First-principles data

According to PBE0-D3(BJ)/SMD//B3LYP-D4 with no outer waters, the reaction of aqueous Co(C2H3O2)2(H2O)4 with C2H3O2⁻ to form Co(C2H3O2)3(H2O)3⁻ and H2O (ligand, in any protonation state: acetate) (remark: the same calculation in ωB97M-V/SMD missed its lab check; the method's mean absolute error on like measurements is 10.0 log units) has a binding constant expressed as log10 K at 25 °C of 4.5.
According to LC-ωPBE-D3(BJ)/SMD//B3LYP-D4 with no outer waters, the substitution of Br⁻ for H2O in [CoBr(H2O)5]⁺ to form [CoBr2(H2O)4] in aqueous solution (remark: the same calculation in ωB97M-V/SMD missed its lab check; the method's mean absolute error on like measurements is 10.4 log units) has a binding constant expressed as log10 K at 25 °C of 5.0.